Simulation summary

DFT-r2SCAN run on LuBiF6 (P-6m2) finished: cell volume per atom = 12.0 Å^3/atom